Crystal; Space group; Case; Method; Remark; Result
Fe4CoCuNi2; P4/mmm; 2 + 2 superlattice; PBEsol; -; "mean density of states in a window of roughly ±0.4 eV centred on EF 0.949 states/eV per atom; spin polarisation of the electronic states near the Fermi level -50.59 %; maximum site-projected spin moment 2.639 μB"
NbWGeSi3; Cm, No. 8; -; MS2; -; mean density of states in a window of roughly ±0.4 eV centred on EF 0.256 states/eV per atom
WVSeSTe2; P3m1, No. 156; 1 + 1 superlattice; vdW-DF-C09; -; "mean density of states in a window of roughly ±0.4 eV centred on EF 0.323 states/eV per atom; spin polarisation of the electronic states near the Fermi level -25.32 %; maximum site-projected spin moment 0.853 μB"
TaNbSe2Te2; P3m1; -; LDA; doubtful: the average over energy may be far from the value at the Fermi level itself, and can even change the other way; mean density of states in a window of roughly ±0.4 eV centred on EF 0.741 states/eV per atom